Simulation summary

Q: What does optB88-vdW//r²SCAN+rVV10 give for the reaction Mo(CO)6 → Mo(CO)5* + CO* at a full inhibitor layer of acetylacetone (enol) (bound by Hacac → C5H7O2* + ½ H2; 3.4 per nm²), less one molecule per cell, on clean (100) surface of TiN (A = 1.78 nm² per cell) (remark: not checked against measurements)?
A: The reaction energy to the adsorbed products, relative to the separated reactants is -0.22 eV.

Task: estimate the r²SCAN+rVV10 result for the reaction [C6H6N]* + GaCl3 → Cl* + [C6H6N]GaCl2 at a full inhibitor layer of aniline (bound by aniline + OH* → C6H6N* + H2O; 4.2 per nm²) on amorphous HfO2 film surface with an areal OH density of 6.7/nm² (A = 1.19 nm² per cell) (remark: not checked against measurements; in the adsorbed product the ligand only bridges to the surface; one patch of a glass that a learned potential made).
Answer: reaction energy to the adsorbed products, relative to the separated reactants -1.28 eV

Q: What does optB88-vdW//r²SCAN+rVV10 give for the reaction MoO2Cl2 → MoO2Cl* + Cl* at a full inhibitor layer of phenylphosphonic acid (bound by PhPO3H2 → PC6H6O3* + ½ H2; 2.0 per nm²) on bare Mo(110) surface (A = 1.54 nm² per cell) (remark: not checked against measurements; other bonds change too)?
A: The reaction energy to the adsorbed products, relative to the separated reactants is -1.57 eV.

Task: estimate the optB88-vdW//r²SCAN+rVV10 result for the reaction C4H7O2* + H2O → nPrCOOH + OH* at a full inhibitor layer of butanoic acid (bound by nPrCOOH → C4H7O2* + ½ H2; 6.1 per nm²) on bare Cu(111) (1.48 nm² cell) (remark: r2SCAN+rVV10 missed its lab check on layers' densities and losses).
Answer: reaction energy to the adsorbed products, relative to the separated reactants -0.06 eV, overall reaction energy, separated reactants to separated products 0.97 eV, ΔE, separated reactants → separated products, annealed surface 0.45 eV and gaseous product desorption energy 1.03 eV

Q: What does HSE06-D3(BJ)//r²SCAN+rVV10 give for the reaction O-[C3H9Si]* + Ni(dmap)2 → O-Ni(dmap)* + [C3H9Si]dmap (Ni(dmap)2 = bis(1-dimethylamino-2-propoxo)nickel) at a full inhibitor layer of (dimethylamino)trimethylsilane (bound by SiMe3(NMe2) + H* → SiC3H9* + C2H7N; 0.7 per nm²) on methylated a-SiO2 representing SiOCH, with surface densities of 2.8 nm⁻² for Si-CH3 and 1.4 nm⁻² for OH (A = 1.45 nm² per cell) (remark: not checked against measurements; one patch of a glass that a learned potential made; the slab may have a lower form)?
A: The reaction energy to the adsorbed products, relative to the separated reactants is 0.03 eV.

Task: estimate the optB88-vdW//r²SCAN+rVV10 result for the reaction [C4H6O2]H* + RuO4 → [C4H6O2]ORuO2(OH)* at a full inhibitor layer of butanoic acid (bound by nPrCOOH → C4H7O2* + ½ H2; 6.3 per nm²), less one molecule per cell, on bare Ru(0001) (1.57 nm² cell) (remark: not checked against measurements).
Answer: reaction energy to the adsorbed products, relative to the separated reactants -1.05 eV

Q: What does RPBE//r²SCAN+rVV10 give for the reaction Mo(NtBu)2(NMe2)2 → C12H29MoN4* + H* (by C-H scission; Mo(NtBu)2(NMe2)2 = bis(tert-butylimido)bis(dimethylamido)molybdenum) on disordered RuO2/Ru(0001) with 3.8 OH nm⁻², a stand-in for ruthenium's native oxide (A = 1.57 nm² per cell) (remark: not checked against measurements; its electronic state is in doubt; one patch of a glass that a learned potential made)?
A: The reaction energy before product desorption, relative to the separated reactants, with the surface annealed is 1.15 eV.

Q: What does optB88-vdW//r²SCAN+rVV10 give for the reaction [C4H10O3P]* + HfCl4 → Cl* + [C4H10O3P]HfCl3* at a full inhibitor layer of butylphosphonic acid (bound by BuPO3H2 → PC4H10O3* + ½ H2; 5.4 per nm²) on bare Co(0001) (1.47 nm² cell) (remark: not checked against measurements)?
A: The reaction energy to the adsorbed products, relative to the separated reactants is 1.01 eV.